Computed values

HSE06 predicts that monoclinic BiHgSb [#11] has a calculated E_gap of 0.0 eV.